Calculated properties

* CdBeS2 in No. 33, V_Cd: r2SCAN with HSE06 band edges (remark: further charges may be stable) unpaired electron count at charge +2 0.00, unpaired electron count at charge -1 1, unpaired electron count at charge -2 0.00